Simulation summary

NbIr2 (I41/amd) | DFT-PBEsol | E_f: -0.58 eV/atom
Lu4As2SbBi (P2/m, no. 10) | DFT-HSE06 (remark: doubtful: it includes the strain energy of another functional's geometry) | E_f: -1.36 eV/atom
Pd2Co4Fe2Mn (P3m1, no. 156) | vdW-DF-C09 (remark: doubtful: it includes the strain energy of another functional's geometry) | E_f: 0.12 eV/atom
WTaN (P3m1, no. 156) | TM (remark: doubtful: it includes the strain energy of another functional's geometry) | E_f: -0.36 eV/atom
AuAsO4 (I-4, no. 82) | r2SCAN+D3(BJ) | E_f: -0.77 eV/atom
Sn2Ti (Fddd, no. 70) | DFT-PBEsol | E_f: -0.32 eV/atom
AlCo6Fe5 (Immm, no. 71) | DFT-HSE06 (remark: doubtful: it includes the strain energy of another functional's geometry) | E_f: -0.44 eV/atom
SnGeIn4Te8 (C2/m, no. 12), 2D slab, number of layers: 1 | rVV10 | E_f: -0.16 eV/atom
AlPd8 (I4/mmm, no. 139) | DFT-PBEsol | E_f: -0.31 eV/atom
AlGaCu2Pd2Zr2 (P-4m2, no. 115) | PET-MAD-S 1.6 (machine-learned potential) | E_f: -0.59 eV/atom
Nb2Ta (I4/mmm, no. 139) | DFT-HSE06 (remark: doubtful: it includes the strain energy of another functional's geometry) | E_f: 0.00 eV/atom
Zn6Cd6S9Te2Se (P31m, no. 157) | rev-vdW-DF2 (remark: doubtful: it includes the strain energy of another functional's geometry) | E_f: -0.70 eV/atom